DFT results

At the PBEsol level, the band of the rock of CH3 bonded to Si (mixed with the antisymmetric Si-C stretch of CH3 bonded to Si; the 2nd highest in wavenumber of 3 such; 2 modes per cell) at the reacting site after the step SiMe3(NMe2) → SiMe3* + NMe2* on bare α-quartz SiO2(0001), closed by siloxane bridges (1.4 nm² cell) (remark: not checked against measurements; the product may have lower forms) shows an infrared intensity (per cell, field normal to the surface) of 2.1 km/mol.